When a Ga atom (neighbours O at 1.82, 1.86 and 1.96 Å; H at 1.61 Å; nearest metal Ga at 2.86 Å; 1.61 Å from the defect) at interstitial H (charge -1; as H on metal; nearest metals Ga at 1.6 Å, Ga at 2.0 Å, Ga at 2.8 Å, In at 3.2 Å and In at 3.2 Å) in amorphous InGaO_x (In/Ga = 1/1) is calculated with r²SCAN (remark: not checked against measurements; a learned potential made the glass; usually not the lowest form at this charge; without the cell's charged background, about 0.2 eV higher per unit of positive charge; with the core hole its sign may differ), the initial-state ΔBE(Ga 1s) vs. the Ga mean in the defect-free film is -0.07 eV and the Ga 1s binding energy shift without final-state effects, relative to the same atom in the absence of the defect is -0.09 eV.
When a Ga atom (bonded to 4 O; 2.48 Å from the defect) at interstitial H (charge -1; as H on metal; nearest metals Zn at 1.6 Å, Zn at 1.7 Å, Ga at 2.5 Å, Ga at 2.8 Å and In at 3.5 Å) in amorphous InGaZnO4 is calculated with r²SCAN (remark: not checked against measurements; a learned potential made the glass; usually not the lowest form at this charge; includes a lasting rearrangement of the glass; without the cell's charged background, about 0.2 eV higher per unit of positive charge; with the core hole its sign may differ), the initial-state ΔBE(Ga 1s) vs. the Ga mean in the defect-free film is 0.00 eV and the Ga 1s binding energy shift without final-state effects, relative to the same atom in the absence of the defect is -0.02 eV.
We ran r²SCAN on a Ga atom (bonded to 4 O; 3.71 Å from the defect) at interstitial H (charge -1; as H on metal; nearest metals In at 1.8 Å, In at 1.9 Å, Ga at 2.8 Å, Ga at 3.0 Å and Ga at 3.7 Å) in amorphous InGaO_x (In/Ga = 3/1) (remark: not checked against measurements; a learned potential made the glass; usually not the lowest form at this charge; without the cell's charged background, about 0.2 eV higher per unit of positive charge; with the core hole its sign may differ) and found that its initial-state ΔBE(Ga 1s) vs. the Ga mean in the defect-free film is -0.05 eV and its Ga 1s binding energy shift without final-state effects, relative to the same atom in the absence of the defect is -0.13 eV.
We ran r²SCAN on a Ga atom (bonded to 4 O; 3.29 Å from the defect) at interstitial H (charge -1; as H on metal; nearest metals Zn at 1.9 Å, In at 2.0 Å, In at 2.2 Å, Zn at 3.2 Å and Ga at 3.3 Å) in amorphous oxide with a metal composition of In:Ga:Zn = 5:1:6 (remark: not checked against measurements; a learned potential made the glass; usually not the lowest form at this charge; without the cell's charged background, about 0.2 eV higher per unit of positive charge; with the core hole its sign may differ) and found that its initial-state ΔBE(Ga 1s) vs. the Ga mean in the defect-free film is 0.01 eV and its Ga 1s binding energy shift without final-state effects, relative to the same atom in the absence of the defect is -0.20 eV.
We ran r²SCAN on a Ga atom (bonded to 4 O; 3.57 Å from the defect) at interstitial H (charge -1; as a hydroxyl; nearest metals Ga at 2.5 Å, Ga at 2.6 Å, Zn at 2.6 Å, In at 2.8 Å and Ga at 2.8 Å) in amorphous oxide with a metal composition of In:Ga:Zn = 1:2:1 (remark: not checked against measurements; a learned potential made the glass; it may ionize in a larger cell; metals trap two of the electrons, and in HSE06 such forms are almost never as stable as charge +1; without the cell's charged background, about 0.2 eV higher per unit of positive charge; with the core hole its sign may differ) and found that its initial-state ΔBE(Ga 1s) vs. the Ga mean in the defect-free film is -0.31 eV and its Ga 1s binding energy shift without final-state effects, relative to the same atom in the absence of the defect is -0.08 eV.
When a Ga atom (neighbours O at 1.87, 1.88, 1.89, 1.93 and 2.15 Å; nearest metal Ga at 3.10 Å) in amorphous oxide with a metal composition of In:Ga:Zn = 1:1:2 (defect-free, melt-quenched sample 4) is calculated with r²SCAN (remark: not checked against measurements; a learned potential made the glass), the initial-state ΔBE(Ga 1s) vs. the Ga mean in the defect-free film is -0.08 eV.
When a Ga atom (bonded to 4 O; 3.24 Å from the defect) at interstitial H (charge -1; as H on metal; nearest metals Ga at 1.6 Å, Ga at 2.1 Å, Zn at 2.9 Å, Ga at 3.2 Å and Ga at 3.2 Å) in amorphous In-Ga-Zn oxide (In:Ga:Zn = 2:1:2) is calculated with r²SCAN (remark: not checked against measurements; a learned potential made the glass; usually not the lowest form at this charge; without the cell's charged background, about 0.2 eV higher per unit of positive charge; with the core hole its sign may differ), the initial-state ΔBE(Ga 1s) vs. the Ga mean in the defect-free film is 0.05 eV and the Ga 1s binding energy shift without final-state effects, relative to the same atom in the absence of the defect is 0.02 eV.
When a Ga atom (bonded to 4 O; 3.49 Å from the defect) at an O vacancy holding one H (charge +1; as H on metal; the missing O was bonded to 1 Ga and 3 Zn; nearest metals Ga at 1.8 Å, Zn at 1.9 Å, Zn at 2.4 Å, Zn at 3.0 Å and Zn at 3.2 Å) in amorphous Ga-Zn oxide (Ga:Zn = 1:2) is calculated with r²SCAN (remark: not checked against measurements; a learned potential made the glass; without the cell's charged background, about 0.2 eV higher per unit of positive charge; with the core hole its sign may differ), the initial-state ΔBE(Ga 1s) vs. the Ga mean in the defect-free film is 0.38 eV and the Ga 1s binding energy shift without final-state effects, relative to the same atom in the absence of the defect is -0.02 eV.
When a Ga atom (neighbours O at 1.84, 1.86 and 1.90 Å; H at 1.53 Å; nearest metal Zn at 2.99 Å; 1.53 Å from the defect) at an O vacancy holding two H (charge 0; as two H on metals; the missing O was bonded to 1 In, 1 Ga and 1 Zn; nearest metals Ga at 2.2 Å, Zn at 2.2 Å, In at 2.3 Å, Zn at 3.3 Å and Zn at 3.5 Å) in amorphous In-Ga-Zn oxide (In:Ga:Zn = 1:3:6) is calculated with r²SCAN (remark: not checked against measurements; a learned potential made the glass; with the core hole its sign may differ), the initial-state ΔBE(Ga 1s) vs. the Ga mean in the defect-free film is -0.19 eV and the Ga 1s binding energy shift without final-state effects, relative to the same atom in the absence of the defect is -0.48 eV.
When a Ga atom (neighbours O at 1.84, 1.89 and 1.90 Å; H at 1.56 Å; nearest metal Ga at 3.03 Å; 1.56 Å from the defect) at an O vacancy holding one H (charge +1; as H on metal; the missing O was bonded to 3 Ga; nearest metals Ga at 1.9 Å, Ga at 2.2 Å, Ga at 2.3 Å, Ga at 3.3 Å and Ga at 3.7 Å) in amorphous Ga2O3 is calculated with r²SCAN (remark: not checked against measurements; a learned potential made the glass; without the cell's charged background, about 0.2 eV higher per unit of positive charge; with the core hole its sign may differ), the initial-state ΔBE(Ga 1s) vs. the Ga mean in the defect-free film is 0.43 eV and the Ga 1s binding energy shift without final-state effects, relative to the same atom in the absence of the defect is 0.08 eV.
When a Ga atom (bonded to 5 O; 3.49 Å from the defect) at an O vacancy (charge 0; the missing O was bonded to 1 In and 2 Ga; nearest metals In at 1.4 Å, Ga at 2.0 Å, Ga at 2.5 Å, Zn at 3.5 Å and Ga at 3.5 Å) in amorphous In-Ga-Zn oxide (In:Ga:Zn = 2:3:1) is calculated with r²SCAN (remark: not checked against measurements; a learned potential made the glass; with the core hole its sign may differ), the initial-state ΔBE(Ga 1s) vs. the Ga mean in the defect-free film is -0.19 eV and the Ga 1s binding energy shift without final-state effects, relative to the same atom in the absence of the defect is 0.15 eV.
When a Ga atom (bonded to 5 O; 2.38 Å from the defect) at an O vacancy holding one H (charge -1; as H on metal; the missing O was bonded to 2 In and 1 Ga; nearest metals In at 2.0 Å, In at 2.3 Å, Ga at 2.4 Å, Ga at 3.0 Å and Zn at 3.5 Å) in amorphous In-Ga-Zn oxide (In:Ga:Zn = 3:1:2) is calculated with r²SCAN (remark: not checked against measurements; a learned potential made the glass; metals trap two of the electrons, and in HSE06 such forms are almost never as stable as charge +1; without the cell's charged background, about 0.2 eV higher per unit of positive charge; with the core hole its sign may differ), the initial-state ΔBE(Ga 1s) vs. the Ga mean in the defect-free film is 0.10 eV and the Ga 1s binding energy shift without final-state effects, relative to the same atom in the absence of the defect is 0.24 eV.
We ran r²SCAN on a Ga atom (with a share of the trapped electrons; neighbours O at 1.88, 1.90 and 1.94 Å; nearest metal Ga at 2.41 Å; 4.46 Å from the defect) at interstitial H (charge -1; as a hydroxyl; nearest metals Ga at 2.4 Å, Ga at 2.5 Å, Zn at 2.5 Å, Ga at 2.7 Å and Ga at 2.9 Å) in amorphous GaZnO_x (Ga/Zn = 1/1) (remark: not checked against measurements; a learned potential made the glass; metals trap two of the electrons, and in HSE06 such forms are almost never as stable as charge +1; includes a lasting rearrangement of the glass; without the cell's charged background, about 0.2 eV higher per unit of positive charge; with the core hole its sign may differ) and found that its initial-state ΔBE(Ga 1s) vs. the Ga mean in the defect-free film is 0.25 eV and its Ga 1s binding energy shift without final-state effects, relative to the same atom in the absence of the defect is -0.06 eV.
We ran r²SCAN on a Ga atom (with a share of the trapped electrons; neighbours O at 1.84, 1.89 and 1.97 Å; nearest metal In at 2.71 Å; 2.24 Å from the defect) at an O vacancy holding one H (charge -1; as H on metal; the missing O was bonded to 2 In and 2 Ga; nearest metals Ga at 1.8 Å, Ga at 2.2 Å, In at 2.3 Å, In at 2.3 Å and Ga at 3.4 Å) in amorphous oxide with a metal composition of In:Ga:Zn = 4:1:1 (remark: not checked against measurements; a learned potential made the glass; the structure isn't a minimum in HSE06; it may ionize in a larger cell; metals trap two of the electrons, and in HSE06 such forms are almost never as stable as charge +1; without the cell's charged background, about 0.2 eV higher per unit of positive charge; with the core hole its sign may differ) and found that its initial-state ΔBE(Ga 1s) vs. the Ga mean in the defect-free film is 0.58 eV and its Ga 1s binding energy shift without final-state effects, relative to the same atom in the absence of the defect is 0.34 eV.
We ran r²SCAN on a Ga atom (bonded to 5 O; 3.70 Å from the defect) at interstitial H (charge -1; as H on metal; nearest metals Zn at 1.7 Å, In at 1.9 Å, In at 3.0 Å, In at 3.3 Å and Ga at 3.4 Å) in amorphous oxide with a metal composition of In:Ga:Zn = 3:1:1 (remark: not checked against measurements; a learned potential made the glass; usually not the lowest form at this charge; without the cell's charged background, about 0.2 eV higher per unit of positive charge; with the core hole its sign may differ) and found that its initial-state ΔBE(Ga 1s) vs. the Ga mean in the defect-free film is 0.23 eV and its Ga 1s binding energy shift without final-state effects, relative to the same atom in the absence of the defect is 0.11 eV.
We ran r²SCAN on a Ga atom (bonded to 4 O; 2.73 Å from the defect) at interstitial H (charge -1; as a hydroxyl; nearest metals Ga at 2.3 Å, Zn at 2.6 Å, Ga at 2.7 Å, Zn at 2.9 Å and Zn at 3.3 Å) in amorphous oxide with a metal composition of In:Ga:Zn = 1:3:2 (remark: not checked against measurements; a learned potential made the glass; metals trap two of the electrons, and in HSE06 such forms are almost never as stable as charge +1; without the cell's charged background, about 0.2 eV higher per unit of positive charge; with the core hole its sign may differ) and found that its initial-state ΔBE(Ga 1s) vs. the Ga mean in the defect-free film is 0.05 eV and its Ga 1s binding energy shift without final-state effects, relative to the same atom in the absence of the defect is 0.11 eV.
When a Ga atom (bonded to 5 O; 3.35 Å from the defect) at an O vacancy (charge 0; the missing O was bonded to 3 Ga; nearest metals Ga at 1.4 Å, Ga at 1.5 Å, Ga at 2.1 Å, Ga at 3.2 Å and Ga at 3.3 Å) in amorphous GaZnO_x (Ga/Zn = 5/1) is calculated with r²SCAN (remark: not checked against measurements; a learned potential made the glass; with the core hole its sign may differ), the initial-state ΔBE(Ga 1s) vs. the Ga mean in the defect-free film is -0.15 eV and the Ga 1s binding energy shift without final-state effects, relative to the same atom in the absence of the defect is -0.03 eV.
When a Ga atom (bonded to 4 O; to 5 O without the defect; 3.64 Å from the defect) at interstitial H (charge -1; as a hydroxyl; nearest metals Ga at 2.4 Å, Ga at 2.7 Å, In at 2.7 Å, Ga at 2.8 Å and Ga at 3.1 Å) in amorphous oxide with a metal composition of In:Ga:Zn = 2:1:1 is calculated with r²SCAN (remark: not checked against measurements; a learned potential made the glass; the structure isn't a minimum in HSE06; it may ionize in a larger cell; metals trap two of the electrons, and in HSE06 such forms are almost never as stable as charge +1; without the cell's charged background, about 0.2 eV higher per unit of positive charge; with the core hole its sign may differ), the initial-state ΔBE(Ga 1s) vs. the Ga mean in the defect-free film is 0.40 eV and the Ga 1s binding energy shift without final-state effects, relative to the same atom in the absence of the defect is 0.43 eV.
We ran r²SCAN on a Ga atom (bonded to 4 O; 3.86 Å from the defect) at interstitial H (charge +1; as a hydroxyl; nearest metals In at 2.4 Å, Ga at 2.5 Å, In at 2.6 Å, Ga at 3.0 Å and Ga at 3.4 Å) in amorphous InGaO_x (In/Ga = 1/5) (remark: not checked against measurements; a learned potential made the glass; without the cell's charged background, about 0.2 eV higher per unit of positive charge; with the core hole its sign may differ) and found that its initial-state ΔBE(Ga 1s) vs. the Ga mean in the defect-free film is 0.08 eV and its Ga 1s binding energy shift without final-state effects, relative to the same atom in the absence of the defect is -0.03 eV.
When a Ga atom (bonded to 5 O; 2.38 Å from the defect) at interstitial H (charge -1; as a hydroxyl; nearest metals Ga at 2.4 Å, Zn at 2.6 Å, Zn at 2.6 Å, In at 2.8 Å and Ga at 2.9 Å) in amorphous In-Ga-Zn oxide (In:Ga:Zn = 2:2:1) is calculated with r²SCAN (remark: not checked against measurements; a learned potential made the glass; it may ionize in a larger cell; metals trap two of the electrons, and in HSE06 such forms are almost never as stable as charge +1; without the cell's charged background, about 0.2 eV higher per unit of positive charge; with the core hole its sign may differ), the initial-state ΔBE(Ga 1s) vs. the Ga mean in the defect-free film is 0.28 eV and the Ga 1s binding energy shift without final-state effects, relative to the same atom in the absence of the defect is 0.12 eV.